Computed values

| formula | space group | case | method | remark | result |
|---|---|---|---|---|---|
| Si40C44H60 model of a-SiC:H at 42 at% H | - | one He atom, most stable site in a single supercell, center 2.37 Å from the nearest unperturbed host atom, shortest guest–host distance d(He–H) = 2.40 Å | r2SCAN on r2SCAN+rVV10 geometries | not checked against measurements; the glass is a bond-switching model | incorporation energy relative to the isolated gas species (negative if bound) 0.02 eV |
| vitreous Al2SiO5 | - | one triplet O2 molecule, deepest energy well in a single cell, centered 2.39 Å from the closest atom of the undisturbed matrix, with a closest O–O contact of 2.55 Å | PBE0-D3(BJ) on r2SCAN+rVV10 geometries | not checked against measurements; a learned potential made the glass; the search can miss sites where the gas takes an electron or reacts | incorporation energy relative to the isolated gas species (negative if bound) 0.69 eV |
| RuSi | Pm-3m, No. 221 | V_Ru–F complex, 3 Si and 1 Ru around the F atom, energy to form the vacancy counted, F2 gas as the F source, removed Ru placed in a pure Ru reservoir | RPBE on rescaled r2SCAN geometries | not checked against measurements | solution energy without ZPE correction 1.81 eV; E_sol incl. r2SCAN ZPE 1.83 eV |
| BPSG with an atomic ratio B:P:Si = 3:2:14 (modeled as Si28B6P4O75) | - | one NO molecule, deepest energy well in a single cell, centered 3 Å from the closest atom of the undisturbed matrix, with a closest O–O contact of 2.86 Å | r2SCAN on r2SCAN+rVV10 geometries | not checked against measurements; the glass is a bond-switching model; the search can miss sites where the gas takes an electron or reacts | incorporation energy relative to the isolated gas species (negative if bound) -0.15 eV |
| Ta2C | P-3m1, No. 164 | aluminum substituting for carbon | PBEsol on r2SCAN geometries | not checked against measurements | dissolution energy of Al with bulk Al and diamond as reference states 6.58 eV |
| K-atom interstitial in amorphous SiCN:H film material with hydrogen concentration of 39 at.% | - | q = +1, EF = Eg/2 above the VBM, average of the lowest-energy sites of all cells | DD-PBE0 on r2SCAN geometries | not checked against measurements; the glass is a bond-switching model; the glass settled further in some cells | insertion energy relative to an isolated K atom -1.61 eV |
| CoAl | Pm-3m, No. 221 | V_Al–S complex, 8 Co and 6 Al around the S atom, energy to form the vacancy counted, S2 gas as the S source, removed Al placed in a pure Al reservoir | PBEsol on rescaled r2SCAN geometries | not checked against measurements; run without spin, though r2SCAN would give the crystal moments | solution energy without ZPE correction 1.61 eV; E_sol incl. r2SCAN ZPE 1.63 eV |
| VN | P-6m2, No. 187 | aluminum substituting for vanadium | r²SCAN | not checked against measurements; a structure wasn't relaxed in its final electronic state | defect formation energy of dissolved Al, chemical potentials fixed by bulk Al and bulk V 2.52 eV |
| ZrSi2 | Cmcm, No. 63 | interstitial hydrogen atom, lowest-energy site, H referenced to gas-phase H2 | r2SCAN+rVV10 on rescaled r2SCAN geometries | not checked against measurements | solution energy without ZPE correction 0.95 eV; E_sol incl. r2SCAN ZPE 1.01 eV |
| TaC | Fm-3m | Ag on C's site | RPBE on r2SCAN geometries | not checked against measurements | dissolution energy of Ag with bulk Ag and diamond as reference states 5.92 eV |
| K_i in amorphous Na2Si2O5 | - | q = +1, EF = Eg/2 above the VBM, average of the lowest-energy sites of all cells | DD-PBE0 on r2SCAN geometries | not checked against measurements; a learned potential made the glass | insertion energy relative to an isolated K atom -2.99 eV |
| Mo_i in amorphous GeO2 | - | q = +3, EF = Eg/2 above the VBM, average of the lowest-energy sites of all cells | HSE06 on r2SCAN geometries | not checked against measurements; a learned potential made the glass | insertion energy relative to an isolated Mo atom -5.36 eV |
| Zr | P63/mmc, No. 194 | substitutional molybdenum impurity | optB86b-vdW on r2SCAN geometries | not checked against measurements | E_sol(Mo) vs. bulk Mo 1.09 eV |
| low-k organosilicate glass (SiCOH) with a 2:3 CH3:Si ratio (Si27C18O45H54 supercell) | - | one He atom, most stable site in a single supercell, center 2.35 Å from the nearest unperturbed host atom, shortest guest–host distance d(He–H) = 2.47 Å | PBE0-D3(BJ) on r2SCAN+rVV10 geometries | not checked against measurements; the glass is a bond-switching model | incorporation energy relative to the isolated gas species (negative if bound) -0.04 eV |
| Ti | P63/mmc, No. 194 | interstitial fluorine atom, minimum-energy position, CN = 6 (F–Ti), via dissociation of HF into dissolved F and free H2 | r²SCAN | not checked against measurements | solution energy without ZPE correction -1.15 eV; E_sol (with ZPE) -1.20 eV |
| CuAl2 | I4/mcm, No. 140 | interstitial nitrogen atom, minimum-energy position, CN = 4 (N–Al), via dissociation of NH3 into dissolved N and free H2 | r²SCAN | not checked against measurements | solution energy without ZPE correction -0.47 eV; E_sol (with ZPE) -0.89 eV |
| amorphous SiO2 with one OH group to six Si (modelled as Si36O75H6) | - | one N2 molecule, at one cell's lowest site, centred 3.23 Å from the nearest atom of the undisturbed glass, closest contact N to O 3.16 Å | r2SCAN on r2SCAN+rVV10 geometries | not checked against measurements; the glass is a bond-switching model | incorporation energy relative to the isolated gas species (negative if bound) -0.10 eV |
| TiTaN2 | I41/amd | Mo on Ta's site, an ordered alloy | PBEsol on r2SCAN geometries | not checked against measurements | defect formation energy of dissolved Mo, chemical potentials fixed by bulk Mo and bulk Ta 1.77 eV |
| RuO2 | P42/mnm | H trapped at a vacancy of O, H next to 3 Ru and 1 O, including the vacancy's formation, H taken from H2 gas, removed O referred to the pure element | r²SCAN | not checked against measurements; run without spin, though r2SCAN would give the crystal moments | solution energy without ZPE correction 2.60 eV; E_sol (with ZPE) 2.65 eV |
| organosilicate glass (SiCOH) with CH3/Si = 1/3 (Si30C10O55H30 model) | - | one Xe atom, most stable site in a single supercell, center 3.25 Å from the nearest unperturbed host atom, shortest guest–host distance d(Xe–H) = 3.30 Å | rev-vdW-DF2 on r2SCAN+rVV10 geometries | not checked against measurements; the glass is a bond-switching model | incorporation energy relative to the isolated gas species (negative if bound) -0.34 eV |
| Rb-atom interstitial in amorphous SiCN:H film material with hydrogen concentration of 39 at.% | - | q = +1, EF = Eg/2 above the VBM, average of the lowest-energy sites of all cells | DD-PBE0 on r2SCAN geometries | not checked against measurements; the glass is a bond-switching model; the glass settled further in some cells | insertion energy relative to an isolated Rb atom -1.47 eV |
| FSG (SiOF) with 7 at.% F (modeled as Si36F8O68) | - | one He atom, most stable site in a single supercell, center 3.16 Å from the nearest unperturbed host atom, shortest guest–host distance d(He–O) = 3.16 Å | PBE0-D3(BJ) on r2SCAN+rVV10 geometries | not checked against measurements; the glass is a bond-switching model | incorporation energy relative to the isolated gas species (negative if bound) -0.05 eV |
| Ti3SiC2 | P63/mmc, No. 194 | copper substituting for silicon | PBEsol on r2SCAN geometries | not checked against measurements | defect formation energy of dissolved Cu, chemical potentials fixed by bulk Cu and bulk Si 1.49 eV |
| Cu_i in amorphous GeO2 | - | net charge 0, mean of per-cell minimum-energy sites | r2SCAN+rVV10 on r2SCAN geometries | not checked against measurements; a learned potential made the glass | insertion energy relative to bulk Cu 1.44 eV; insertion energy relative to an isolated Cu atom -2.70 eV |